DFT results

When tantalum borate in I41/amd, tetragonal is calculated with r2SCAN meta-GGA, the bulk elastic modulus is 299 GPa.
We ran r2SCAN+rVV10 on CsY7Bi2Te6 in R-3m, rhombohedral and found that its bulk elastic modulus is 53 GPa.
When SrPdH4 in C2/c, monoclinic is calculated with r2SCAN+rVV10, the bulk elastic modulus is 42 GPa.
We ran r2SCAN+rVV10 on AgRh2Ir3Sb4Te2Se6 in P-3, trigonal and found that its bulk elastic modulus is 122 GPa.
When Ta6V3O11 in P-3m1 is calculated with r2SCAN+U, the bulk elastic modulus is 220 GPa.
When beryllium molybdate in F-43m, cubic is calculated with DFT (PBEsol), the bulk elastic modulus is 85 GPa.
We ran r2SCAN+U on LuCu6Ta7O22 in P-1, triclinic and found that its bulk elastic modulus is 203 GPa.
We ran r2SCAN+rVV10 on HgNbHSe2 in P-6m2 and found that its bulk elastic modulus is 44 GPa.